[LDA] BaPtSnGe2 (barium platinum tin germanide) in #107, neutral antisite Ge on the Pt sublattice, vs. pure elements, 25 atoms/cell (remark: doubtful: it includes the strain energy of another functional's geometry): formation enthalpy = 1.66 eV
[SG4] Ag2GeS2Te in #44, (100) slab, 6.2 Å thick: calculated VBM–CBM gap = 0.88 eV
[HSE06] Co-Cu-In compound CoCu3In6 in #156, (11-20) slab, 6.7 Å thick: work function = 4.34 eV
[PBEsol] Sc3In2Se6 (scandium indium selenide) in #12: average DOS within approximately ±0.4 eV of the Fermi level = 0.251 states/eV per atom, Voigt–Reuss–Hill shear modulus = 28.33 GPa, VRH-averaged elastic modulus E = 69.84 GPa, νH = 0.233, polycrystalline longitudinal elastic wave velocity vl = 3.985 km s⁻¹, transverse wave speed cT in a polycrystalline solid = 2.352 km s⁻¹
[HSEsol] IrGaGe2 (iridium gallium germanide) in #63, (110) slab, 3.6 Å thick: work function = 4.44 eV
[PET-MAD-S 1.6 (machine-learned potential)] Ba2NbN3 (barium niobium nitride) in #15, (001) slab, 19.7 Å thick: specific surface energy = 0.80 J/m2
[r²SCAN] Ti-Ag compound Ti3Ag4 in #139: average DOS within approximately ±0.4 eV of the Fermi level = 0.559 states/eV per atom, spin polarisation of the electronic states near the Fermi level = 6.10 %, maximum site-projected spin moment = 0.758 μ_B
[HISS] WNiSi (tungsten nickel silicide) in #62, (001) slab, 10.4 Å thick (remark: doubtful: it includes the strain energy of another functional's geometry): specific surface energy = 3.09 J/m2
[HSE06+D3(BJ)] CuSiO3 in Pmma (remark: not the ground state): maximum site-projected spin moment = 0.752 μ_B
[HSE06] Nb4W3, (0001) film, about 13 Å thick ({111} on the underlying cubic axes), with Mo for the outermost W: calculated VBM–CBM gap = 0.00 eV
[PET-OMAD-S (machine-learned potential)] BaCaCdPAs in #36: formation energy from the elements = -0.97 eV atom⁻¹
[r²SCAN+rVV10] Ni-Au-Sn compound Ni2AuSn2 in #156, (11-20) slab, 8.5 Å thick: specific surface energy = 1.29 J/m2
[LDA] Pd2Se3 in Cmcm, sheet, 1 layer: VBM depth below vacuum = 4.89 eV
[PBEsol] Mg-Pd-Au compound MgPd3Au3 in #176, substitutional Ag impurity at the Pd site, site fraction 1/12: ΔE_sub = 0.25 eV
[r²SCAN] ScFe4As2 (scandium iron arsenide) in #136: average DOS within approximately ±0.4 eV of the Fermi level = 0.520 states/eV per atom, spin polarisation of the electronic states near the Fermi level = -51.58 %, maximum site-projected spin moment = 2.723 μ_B
[PBEsol+SOC] zirconium tungstate (ZrW2O8) in #31, neutral antisite W on the Zr sublattice, cell size N_atoms = 44 (remark: doubtful: the moment doesn't fit the electron count, so bands are partly filled on this k-mesh): net magnetic moment of the simulation cell (spin only) = 1.8 μ_B, maximum site-projected spin moment = 1.060 μ_B, largest magnitude of the atomic orbital moment μL = 0.447 μ_B